Simulation summary

wurtz-stannite CdCu2SiS4, Co substitutional on Cd, 1 out of 4 by PBEsol+DMFT -> maximum dynamically screened moment of a d shell in the paramagnetic state 2.857 μ_B, largest equal-time local magnetic moment of any d shell 2.893 μ_B
Cd8S4SeTe3 (space group No. 1) by PBEsol -> calculated E_gap (HOMO-LUMO) 0.093 eV
LiKS(11-20) surface (space group No. 194), 10.4 Å thick film by r2SCAN -> surface formation energy 0.54 J/m^2
GeSiCSn(100) surface (space group No. 25), 16.2 Å thick film by r2SCAN -> surface formation energy 0.62 J/m^2
InCd2NaS4 (space group No. 8) by PBEsol -> mean Cd–neighbor distance (4 nearest neighbors) 2.545 Å
TaW3S4Se4 (space group Pmm2), Cl substituting for Se (next to 3 W), 1 in 8 by PET-OMat-S (machine-learned potential) (remark: doubtful: it includes the strain energy of another functional's geometry) -> energy of substitution 0.50 eV
A15 IrTi3 by N12 -> average DOS within approximately ±0.4 eV of the Fermi level 1.373 states/eV per atom
Lu2O2Se(11-20) surface (space group No. 194), 7.4 Å thick film by r2SCAN -> ionisation energy 5.25 eV
In6Ag7(10-11) surface (space group No. 166), 9.6 Å thick film by PBEsol -> surface formation energy 0.71 J/m^2
Y2AgSn (space group P4/mmm), Au substituting for Ag, 1 in 8 by PET-OMat-S (machine-learned potential) -> energy of substitution -0.85 eV
Cd2SeTe (space group I-42d) by r2SCAN -> average electron effective mass 0.09 m_e
Al3CuNi2Y3, thin (10-10)-oriented layer, ≈12-Å-thick layer, indices in the ordered crystal's lattice basis by HSE06 -> calculated bandgap energy 0.00 eV